compound & symmetry & system & method & remark & a$_{iso}$(⁶⁷Zn) [MHz] & ⁶⁷Zn dipolar hyperfine coupling T (A∥ = a$_{iso}$ + 2T) [MHz] \\
\hline
InGaZnO4 & P2/m & Al on Ga's site next to a vacancy of Zn, Ga and Zn ordered in rows, charge -1, spin 1/2, about C1 symmetry, nucleus: Zn with 4 O at 1.97 to 1.99 Å, 1.99 Å from the atom with the most spin & r2SCAN on HSE06 geometries & this charge is never the stable one; the isotropic part lacks core polarization & -16.5 & -1.64 \\
wurtzite ZnO & P63mc & Si on Zn's site next to a vacancy of Zn, charge +1, spin 1/2, about C1 symmetry, nucleus: Zn with 4 O at 1.93 to 2.01 Å, 2.01 Å from the atom with the most spin & HSE06 hybrid DFT & the isotropic part lacks core polarization & -17.5 & 2.15 \\